{"compound": "cubic Y2O3", "space_group": "Ia-3", "system": "fluorine substituting for oxygen next to fluorine substituting for oxygen, charge +1, spin 1/2, about C1 symmetry, nucleus: Y with 5 O at 2.21 to 2.35 Å and 1 F at 2.49 Å, 4.07 Å from the atom with the most spin, mean of 2 alike", "method": "r2SCAN on HSE06 geometries", "remark": "hardly checked against measurements for such a metal; this charge is never the stable one; the orbital term is left out, and may be large; the isotropic part lacks core polarization", "⁸⁹Y isotropic hyperfine coupling constant [MHz]": -29.3, "A_dip(⁸⁹Y) (A∥ = A_iso + 2A_dip) [MHz]": -3.54}